* Pd$_{4}$Te$_{3}$SeBr$_{8}$ (Cm): MACE-MPA-0+D3(BJ) (machine-learned potential) average volume per atom 26.1 Å^3/atom
* La$_{2}$ZrN$_{2}$Se$_{2}$ (I4/mmm): DFT (r2SCAN) average volume per atom 20.3 Å^3/atom